DFT results

## non-crystalline SiO2 carrying 4.1 OH per nm² of surface, surface O atom (bonded to H and Si, and to B of the adsorbate; donating an H bond to O; 0.2 Å below the adsorbate-free surface's top heavy atom) beside intact adsorbed BCl3, areal coverage of 0.69 per square nanometer
PBEsol ΔSCF on r2SCAN+rVV10 geometries results
remark: its lab check passed, but had no case like this; one small patch, and a learned potential made the glass; the surface is metastable, as it has a lower form
core-level O 1s binding energy (from the vacuum level of the adsorbate-free surface, calibrated to one measured line): 539.65 eV
core-level O 1s binding-energy shift (relative to the substrate's own line): 1.49 eV